We ran RPBE on Pd diffusion along the (112̄2)[11̄00] symmetric tilt grain boundary in hcp Ru (remark: the same calculation in r2SCAN missed its lab check) and found that its activation energy for migration of the Pd–vacancy pair on Ru sites along [11̄00] is 2.02 eV and its activation energy for migration of the Pd–vacancy pair on Ru sites along [112̄3̄] is 1.30 eV.

We ran DD-r²SCAN on the vacancy–Ca complex (V(O)–Ca(Hf)) in baddeleyite-type hafnium oxide (3-fold Hf-coordinated O site, mean distance 2.08 Å, total magnetic moment 0 μB for q = 0 and 1 μB for q = -1, metastable configuration for q = -1) (remark: the host also self-traps holes; such values missed their lab check) and found that its vertical emission energy for radiative hole capture at charge state -1 is 3.39 eV and its E_abs for hole photoemission to the valence band from q = 0 (vertical) is 6.18 eV.